K₂RuO₃ (space group Cmcm) / r2SCAN / volumetric mass density 3.80 g/cm3 / cohesive energy Ec 4.12 eV/atom
La2Y4O9 (space group C2/m) / PBE / formation energy -3.46 eV/atom